First-principles data

| formula | symmetry | system | functional | remark | result |
|---|---|---|---|---|---|
| Hf2Te3Se5 | No. 6 | - | r2SCAN+SOC | - | electronic density of states near the Fermi level (within about 0.4 eV) 0.139 states/eV per atom; HfTe4–HfSe4 mixing energy (P4/mcc endmembers as reference) -1.450 meV/atom |
| Hf2Zr2S5Se3 | P3m1 | - | HSE06+D3(BJ) | - | theoretical largest energy gap near the Fermi level 1.286 eV; theoretical energy separation between the highest filled and lowest empty states 1.286 eV |
| RuRh5Al6 | No. 71 | - | DFT (LDA) | - | electronic density of states near the Fermi level (within about 0.4 eV) 0.186 states/eV per atom |
| Mg6PtAg2(10-11) surface | No. 164 | 3.7 Å thick film | DFT (PBEsol) | doubtful | WF 3.3 eV |